{"formula": "InP", "sg": "F-43m", "case": "perfect screw dislocation, Burgers vector 1/2⟨110⟩, line along ⟨110⟩, core structure: shuffle set, in the middle of a six-membered ring, dipole array with cores 20 Å apart", "xc": "DFT-r2SCAN", "remark": "not checked against measurements", "minimum indium-phosphorus bond length at the dislocation core [Å]": 2.50, "upper limit of the indium–phosphorus bond lengths at the core [Å]": 2.76}